{"compound": "tetragonal In2Rh3Nb", "space_group": "No. 123", "method": "r2SCAN", "magnitude of the In quadrupole coupling constant [MHz]": 63.6, "highest ν_NQR(In) [MHz]": 10.6}
{"compound": "tetragonal Cu2NbZr3", "space_group": "No. 123", "method": "r2SCAN", "magnitude of the Cu quadrupole coupling constant [MHz]": 9.29, "highest ν_NQR(Cu) [MHz]": 4.64}
{"compound": "orthorhombic MnCrB3", "space_group": "No. 63", "method": "r2SCAN", "magnitude of the Mn quadrupole coupling constant [MHz]": 7.08, "highest ν_NQR(Mn) [MHz]": 2.01}
{"compound": "tetragonal MgCaBa", "space_group": "No. 129", "method": "r2SCAN", "magnitude of the Ca quadrupole coupling constant [MHz]": 0.267, "highest ν_NQR(Ca) [MHz]": 0.057, "principal component of the electric field gradient at the magnesium site [×10²¹ V/m²]": -0.27, "EFG asymmetry (Mg)": 0.00, "magnitude of the Mg quadrupole coupling constant [MHz]": 1.28, "highest ν_NQR(Mg) [MHz]": 0.384}